Task: estimate the r²SCAN result for Mn3N [P6_322].
Answer: density of states N(E) averaged over approximately E_F ± 0.2 eV 0.374 states/eV per atom, spin polarisation near the Fermi level 9.24 % and largest single-site spin moment (m_max) 3.174 Bohr magnetons